Simulation summary

| Compound | Space group | System | Method | Result |
|---|---|---|---|---|
| Fe6 Ge1 Pb1(001) surface | P4/mmm, #123 | - | RPBE | O adsorption energy (RPBE) -0.768 eV |
| Hf2 Rh1 Ta2(110) surface | I4/mmm, #139 | slab: large | RPBE | O adsorption energy (RPBE) -2.424 eV |
| Cu2CdGeTe4 | I-42m | (001) surface | RPBE | O adsorption energy (RPBE) 1.425 eV; E$_{ads}$ of OOH (RPBE) 4.36 eV; RPBE ΔΔE_ads (O − OOH) -2.93 eV |
| Gd4SiS3 | I4/mmm | (100) surface | RPBE | O adsorption energy (RPBE) -1.14 eV |
| W | Pm-3n | (100) surface | RPBE | O adsorption energy (RPBE) -1.68 eV; C adsorption energy (RPBE) 0.99 eV; RPBE adsorption energy difference E$_{ads}$(C) − E$_{ads}$(O) 2.67 eV |
| κ-Hf$_{9}$Mo$_{4}$Ge(10$\bar{1}$0) surface | - | - | RPBE | O adsorption energy (RPBE) -3.25 eV |
| HfTaFe4 | P-3m1 | (0001) surface | RPBE | O adsorption energy (RPBE) -2.093 eV |
| Pd1 Se1 Sn1(100) surface | P2$_{1}$3, #198 | slab: large | RPBE | O adsorption energy (RPBE) 1.04 eV; E$_{ads}$ of CO (RPBE) -0.35 eV; RPBE ΔΔE_ads (O − CO) 1.393 eV |